Calculated properties

TaMoN2 (P63/mmc, No. 194) by PET-OMat-S (machine-learned potential) → formation enthalpy -0.84 eV per atom
MgZn2SeTe2 (I-4m2, No. 119) by PET-OMat-S+D3(BJ) (machine-learned potential) → B0 48 GPa
rock salt LaAs (Fm-3m, No. 225) by PET-MAD-S 1.6 (machine-learned potential) (remark: without LO-TO splitting) → highest Γ-point phonon frequency 135 1/cm
MgCu2 (P6/mmm, No. 191) by WC → D(E) averaged from about 0.2 eV below to about 0.2 eV above EF 0.330 states/eV per atom, Fermi velocity averaged over the Fermi surface 10.52 10⁵ m/s, GH 42.26 GPa, polycrystalline Young's modulus (Hill) 110.5 GPa, single-crystal elastic constant C11 194.5 GPa, single-crystal elastic constant C12 89.93 GPa; vs measured: MgCu2 (Fd-3m): shear modulus = 36 GPa (Voigt average from measured stiffnesses)